Computed values

compound  space group  functional  electron effective mass m* [m0]
BaSrAl3GaO8  P3  rMS-RPBEl  0.41